Task: estimate the PET-MAD-S 1.6 (machine-learned potential) result for Sn2CGe (space group Cm, No. 8).
Answer: heat of formation 0.54 eV atom⁻¹

Task: estimate the PET-OMat-S (machine-learned potential) result for TaNbP2 (space group Fmm2, No. 42).
Answer: heat of formation -0.96 eV atom⁻¹

Q: What does SevenNet-0 (machine-learned potential) give for ReW3Se4Te4 (space group P3m1, No. 156) (remark: doubtful: it includes the strain energy of another functional's geometry)?
A: The heat of formation is -0.28 eV atom⁻¹.

Task: estimate the rev-vdW-DF2 result for WPtSe2Te2 (space group P3m1, No. 156).
Answer: heat of formation -0.12 eV atom⁻¹

Q: What does GGA-PBEsol give for orthorhombic Fe3B?
A: The heat of formation is -0.25 eV atom⁻¹.

Task: estimate the r²SCAN result for NbW3Se8 (space group P-6m2, No. 187) (remark: doubtful: it includes the strain energy of another functional's geometry).
Answer: heat of formation -0.67 eV atom⁻¹

Q: What does GGA-PBE give for chalcopyrite CdSnAs2 (space group I-42d) (remark: doubtful: it includes the strain energy of another functional's geometry)?
A: The heat of formation is -0.13 eV atom⁻¹.
Experimentally, CdSnAs2 (I-42d) has a formation enthalpy of -60.7 kJ/mol.

Q: What does GGA-PBEsol give for La2Ag4TlCd (space group P4/mmm)?
A: The heat of formation is -0.27 eV atom⁻¹.

Q: What does GGA-PBEsol give for Mg2Cd2SeTe3 (space group Fmm2, No. 42)?
A: The heat of formation is -0.66 eV atom⁻¹.

Task: estimate the LDA result for SnO2 (space group C2/c, No. 15).
Answer: heat of formation -1.53 eV atom⁻¹
Experiment gives SnO2 (tetragonal, P42/mnm) a formation enthalpy of -580.7 kJ/mol (298 K).

Q: What does r²SCAN give for Ta2Nb2TiMoN6 (space group P-6, No. 174)?
A: The heat of formation is -1.30 eV atom⁻¹.

Q: What does GGA-PBEsol give for Al2BiSe4 (space group P4/nnc, No. 126)?
A: The heat of formation is -0.71 eV atom⁻¹.